DFT results

Cu3NiMg2 (space group R-3m, no. 166), on the lattice of Mg2IrCu3 by HSE06 hybrid DFT → electronic DOS in a window of about ±0.2 eV centered on the Fermi energy 0.248 states/eV per atom
Ta2SiC (space group P63/mmc) by HSE06 hybrid DFT → lowest ω_opt(Γ) (< 0 if imaginary) 86.66 1/cm